First-principles data

Q: What does r²SCAN give for delta-Ga in R-3m (r2SCAN structure)?
A: The product of bulk resistivity and electron mean free path for current along a, with constant mean free path is 11.5 ×10⁻¹⁶ Ω m², the ρλ along the c axis at constant λ is 10.2 ×10⁻¹⁶ Ω m² and the ρ×λ figure of merit (constant mean free path, from the isotropic average of the conductivity tensor) is 11.0 ×10⁻¹⁶ Ω m².

Task: estimate the HSE06 result for SnCuZr in Pnma, No. 62 (r²SCAN meta-GGA geometry, axes labelled c, a, b from longest to shortest).
Answer: product of bulk resistivity and electron mean free path for current along a, with constant mean free path 15.0 ×10⁻¹⁶ Ω m², resistivity–mean free path product for transport along b, constant-λ approximation 28.4 ×10⁻¹⁶ Ω m², ρλ along the c axis at constant λ 30.4 ×10⁻¹⁶ Ω m² and ρ×λ figure of merit (constant mean free path, from the isotropic average of the conductivity tensor) 22.3 ×10⁻¹⁶ Ω m²

Task: estimate the r²SCAN result for SnPtLa in P-62m, No. 189 (r2SCAN lattice parameters and atomic positions).
Answer: product of bulk resistivity and electron mean free path for current along a, with constant mean free path 75.2 ×10⁻¹⁶ Ω m², ρλ along the c axis at constant λ 26.3 ×10⁻¹⁶ Ω m² and ρ×λ figure of merit (constant mean free path, from the isotropic average of the conductivity tensor) 46.4 ×10⁻¹⁶ Ω m²

Q: What does PBEsol give for Al2Sr3Si2 in Immm, No. 71 (structure optimized with r2SCAN, axes chosen so that c > b > a)?
A: The product of bulk resistivity and electron mean free path for current along a, with constant mean free path is 22.4 ×10⁻¹⁶ Ω m², the resistivity–mean free path product for transport along b, constant-λ approximation is 37.3 ×10⁻¹⁶ Ω m², the ρλ along the c axis at constant λ is 290 ×10⁻¹⁶ Ω m² and the ρ×λ figure of merit (constant mean free path, from the isotropic average of the conductivity tensor) is 40.0 ×10⁻¹⁶ Ω m².

Q: What does r²SCAN give for D024 TiPd3 in P63/mmc (r2SCAN structure)?
A: The product of bulk resistivity and electron mean free path for current along a, with constant mean free path is 45.4 ×10⁻¹⁶ Ω m², the ρλ along the c axis at constant λ is 27.7 ×10⁻¹⁶ Ω m² and the ρ×λ figure of merit (constant mean free path, from the isotropic average of the conductivity tensor) is 37.5 ×10⁻¹⁶ Ω m².

Q: What does PBEsol give for Pd5ZnP in P4/mmm (remark: not checked against measurements)?
A: The product of bulk resistivity and electron mean free path for current along a, with constant mean free path is 16.4 ×10⁻¹⁶ Ω m², the ρλ along the c axis at constant λ is 11.6 ×10⁻¹⁶ Ω m² and the (ρ₀λ)_avg, average over transport directions, constant mean free path is 14.4 ×10⁻¹⁶ Ω m².

Task: estimate the LAK result for Ru2SrAs2 in I4/mmm, No. 139 (r2SCAN lattice parameters and atomic positions).
Answer: product of bulk resistivity and electron mean free path for current along a, with constant mean free path 21.9 ×10⁻¹⁶ Ω m², ρλ along the c axis at constant λ 23.8 ×10⁻¹⁶ Ω m² and ρ×λ figure of merit (constant mean free path, from the isotropic average of the conductivity tensor) 22.5 ×10⁻¹⁶ Ω m²

Q: What does LAK give for HfSiTe in P4/nmm, No. 129 (r2SCAN lattice parameters and atomic positions) (remark: without dispersion, so weakly bound layers or chains may lie too far apart)?
A: The product of bulk resistivity and electron mean free path for current along a, with constant mean free path is 19.5 ×10⁻¹⁶ Ω m², the ρλ along the c axis at constant λ is 282 ×10⁻¹⁶ Ω m² and the ρ×λ figure of merit (constant mean free path, from the isotropic average of the conductivity tensor) is 28.2 ×10⁻¹⁶ Ω m².

Task: estimate the LAK result for BaPd in Cmcm (r2SCAN structure, axes a < c < b).
Answer: product of bulk resistivity and electron mean free path for current along a, with constant mean free path 132 ×10⁻¹⁶ Ω m², resistivity–mean free path product for transport along b, constant-λ approximation 120 ×10⁻¹⁶ Ω m², ρλ along the c axis at constant λ 67.6 ×10⁻¹⁶ Ω m² and ρ×λ figure of merit (constant mean free path, from the isotropic average of the conductivity tensor) 97.9 ×10⁻¹⁶ Ω m²

Q: What does LAK give for C14 Ru2Sc (r2SCAN lattice parameters and atomic positions)?
A: The product of bulk resistivity and electron mean free path for current along a, with constant mean free path is 14.1 ×10⁻¹⁶ Ω m², the ρλ along the c axis at constant λ is 6.68 ×10⁻¹⁶ Ω m² and the ρ×λ figure of merit (constant mean free path, from the isotropic average of the conductivity tensor) is 10.3 ×10⁻¹⁶ Ω m².

Q: What does HSE06 give for Al2IrLi in Fm-3m, No. 225 (remark: not checked against measurements)?
A: The ρλ at constant λ is 8.45 ×10⁻¹⁶ Ω m².

Task: estimate the LAK result for inverse perovskite PbBa3O (r2SCAN lattice parameters and atomic positions) (remark: without dispersion, so weakly bound layers or chains may lie too far apart; its Fermi surface is small, so slight doping could change this greatly; it has a gap, or nearly one, in some functional, so may be no metal).
Answer: ρλ at constant λ 528 ×10⁻¹⁶ Ω m²

Task: estimate the r2SCAN + SOC result for YRh2Si in P63/mmc (r2SCAN structure).
Answer: product of bulk resistivity and electron mean free path for current along a, with constant mean free path 65.4 ×10⁻¹⁶ Ω m², ρλ along the c axis at constant λ 12.3 ×10⁻¹⁶ Ω m² and ρ×λ figure of merit (constant mean free path, from the isotropic average of the conductivity tensor) 26.8 ×10⁻¹⁶ Ω m²

Q: What does r²SCAN give for Cu4CaP2 in P42/mnm, No. 136 (r2SCAN lattice parameters and atomic positions)?
A: The product of bulk resistivity and electron mean free path for current along a, with constant mean free path is 45.0 ×10⁻¹⁶ Ω m², the ρλ along the c axis at constant λ is 18.6 ×10⁻¹⁶ Ω m² and the ρ×λ figure of merit (constant mean free path, from the isotropic average of the conductivity tensor) is 30.5 ×10⁻¹⁶ Ω m².

Q: What does r²SCAN give for Ir2BaP2 in I4/mmm, No. 139 (r2SCAN lattice parameters and atomic positions)?
A: The product of bulk resistivity and electron mean free path for current along a, with constant mean free path is 14.6 ×10⁻¹⁶ Ω m², the ρλ along the c axis at constant λ is 16.0 ×10⁻¹⁶ Ω m² and the ρ×λ figure of merit (constant mean free path, from the isotropic average of the conductivity tensor) is 15.0 ×10⁻¹⁶ Ω m².

Task: estimate the r2SCAN + SOC result for L12 ZrPt3 in Pm-3m (r2SCAN structure).
Answer: ρλ at constant λ 69.5 ×10⁻¹⁶ Ω m²

Task: estimate the LAK result for MoIr3 in P63/mmc (r2SCAN structure).
Answer: product of bulk resistivity and electron mean free path for current along a, with constant mean free path 9.76 ×10⁻¹⁶ Ω m², ρλ along the c axis at constant λ 8.56 ×10⁻¹⁶ Ω m² and ρ×λ figure of merit (constant mean free path, from the isotropic average of the conductivity tensor) 9.32 ×10⁻¹⁶ Ω m²

Q: What does PBEsol give for SnNi2Hf2 in P4/mbm, No. 127 (remark: not checked against measurements; the phonons aren't converged; the lattice has imaginary phonons at 295 K in one or more functionals)?
A: The product of bulk resistivity and electron mean free path for current along a, with constant mean free path is 34.9 ×10⁻¹⁶ Ω m², the ρλ along the c axis at constant λ is 8.09 ×10⁻¹⁶ Ω m² and the (ρ₀λ)_avg, average over transport directions, constant mean free path is 16.6 ×10⁻¹⁶ Ω m².

Task: estimate the LAK result for tetragonal PdO in P42/mmc, No. 131 (r2SCAN lattice parameters and atomic positions) (remark: it has a gap, or nearly one, in some functional, so may be no metal).
Answer: product of bulk resistivity and electron mean free path for current along a, with constant mean free path 84.9 ×10⁻¹⁶ Ω m², ρλ along the c axis at constant λ 116 ×10⁻¹⁶ Ω m² and ρ×λ figure of merit (constant mean free path, from the isotropic average of the conductivity tensor) 93.3 ×10⁻¹⁶ Ω m²

Task: estimate the r2SCAN + SOC result for Cd4Cu7As in Pnnm, No. 58 (after r2SCAN structural relaxation, unit cell with c < a < b).
Answer: product of bulk resistivity and electron mean free path for current along a, with constant mean free path 19.0 ×10⁻¹⁶ Ω m², resistivity–mean free path product for transport along b, constant-λ approximation 16.2 ×10⁻¹⁶ Ω m², ρλ along the c axis at constant λ 17.2 ×10⁻¹⁶ Ω m² and ρ×λ figure of merit (constant mean free path, from the isotropic average of the conductivity tensor) 17.4 ×10⁻¹⁶ Ω m²

Q: What does PBEsol give for SnZnLa in P63/mmc, No. 194 (r2SCAN lattice parameters and atomic positions)?
A: The product of bulk resistivity and electron mean free path for current along a, with constant mean free path is 56.6 ×10⁻¹⁶ Ω m², the ρλ along the c axis at constant λ is 97.2 ×10⁻¹⁶ Ω m² and the ρ×λ figure of merit (constant mean free path, from the isotropic average of the conductivity tensor) is 65.8 ×10⁻¹⁶ Ω m².

Q: What does RPBE give for L12 Ir3Ti in Pm-3m, No. 221 (remark: not checked against measurements)?
A: The ρλ at constant λ is 7.95 ×10⁻¹⁶ Ω m².

Task: estimate the r²SCAN result for PtCaAs in I41md, No. 109 (r2SCAN lattice parameters and atomic positions).
Answer: product of bulk resistivity and electron mean free path for current along a, with constant mean free path 19.4 ×10⁻¹⁶ Ω m², ρλ along the c axis at constant λ 47.4 ×10⁻¹⁶ Ω m² and ρ×λ figure of merit (constant mean free path, from the isotropic average of the conductivity tensor) 24.1 ×10⁻¹⁶ Ω m²

Task: estimate the HSE06 result for gamma-AlTi (r2SCAN lattice parameters and atomic positions).
Answer: product of bulk resistivity and electron mean free path for current along a, with constant mean free path 8.85 ×10⁻¹⁶ Ω m², ρλ along the c axis at constant λ 11.7 ×10⁻¹⁶ Ω m² and ρ×λ figure of merit (constant mean free path, from the isotropic average of the conductivity tensor) 9.64 ×10⁻¹⁶ Ω m²